Simulation summary

Task: estimate the optB88-vdW//rev-vdW-DF2 result for hydrogen adatom on oxygen-precovered molybdenum (110) (6.2 × 10¹⁴ O atoms/cm²) (1.12 nm² cell) (remark: the same calculation in rev-vdW-DF2 missed its lab check on clean surfaces).
Answer: reaction energy of formation from gaseous H₂ -0.47 eV and ΔΔE_ads vs. clean surface (positive = weaker binding) 0.20 eV

Task: estimate the optB88-vdW//rev-vdW-DF2 result for CH2C(CH2)CCH adsorbed on Ru/Si-terminated CsCl-type RuSi(110) (remark: the same calculation in rev-vdW-DF2 missed its lab check).
Answer: formation energy ΔEf with respect to gaseous CH₄ and H₂ 5.82 eV

Q: What does HISS give for O-vacancy defect near the interface of an amorphous HfO₂ film on amorphous InGaZnO₄ (2.7 Å into the amorphous InGaZnO4 from interface 1, at a site bonded to 1 Ga + 1 In + 1 Zn, Fermi level at the VBM of amorphous InGaZnO4, against O2 molecules) (remark: one site in one model; a lower structure may be missing; not checked against measurements)?
A: The formation energy of the +2 charge state is -3.41 eV.

Task: estimate the HSE06 hybrid DFT result for O at an interstitial site in amorphous In-Ga-Zn oxide (In:Ga:Zn = 5:1:3 at. ratio) (at a site where it rests at charge 0 as a peroxide ion, with O bonded to Ga at 1.92 Å, In at 2.46 Å, In at 2.61 Å, and O bonded to Zn at 2.11 Å, In at 2.15 Å, Fermi level at the conduction band minimum, against ½O2) (remark: a learned potential made the glass; not checked against measurements, and a related check on crystals missed; a single hole may be bound too weakly; one site in one model).
Answer: energy required to form the defect in charge state -1 0.42 eV

Task: estimate the RPBE//rev-vdW-DF2 result for the CH adsorbate on the Al₃Sc(111) slab with mixed Al–Sc termination and a pre-existing N adlayer of 13.8 atoms/nm² (1.16 nm² cell) (remark: the same calculation in rev-vdW-DF2 missed its lab check on clean surfaces; the surface itself rearranges; the layer rearranges into a higher form than its reference, and a lower one may exist; an adsorbed state may be short-lived; the layer has a lower arrangement that the search missed; the layer is metastable).
Answer: formation energy ΔEf with respect to gaseous CH₄ and H₂ 1.27 eV and ΔΔE_ads vs. clean surface (positive = weaker binding) -0.46 eV

Task: estimate the r²SCAN+rVV10//rev-vdW-DF2 result for CH₂CHCHC adsorbed on the Al/Ir-terminated IrAl(110) surface (remark: the same calculation in rev-vdW-DF2 missed its lab check).
Answer: formation energy ΔEf with respect to gaseous CH₄ and H₂ 4.55 eV

Task: estimate the RPBE//rev-vdW-DF2 result for cyclo[CCCH₂CH₂CCHCH₂CH]* on Rh(211) (remark: the same calculation in rev-vdW-DF2 missed its lab check).
Answer: formation energy ΔEf with respect to gaseous CH₄ and H₂ 10.29 eV

Task: estimate the rev-vdW-DF2 result for SiCl on the Si-precovered (7.3 atoms nm⁻²), Si-terminated tetragonal MoSi₂(112) surface (1.24 nm² cell) (remark: this method missed its lab check on clean surfaces; the surface itself rearranges; the layer rearranges into a lower form than its reference; the search may have missed a lower arrangement of the layer).
Answer: formation energy taking SiH₄(g), HCl(g) and H₂(g) as reference states -1.03 eV and ΔΔE_ads vs. clean surface (positive = weaker binding) 0.07 eV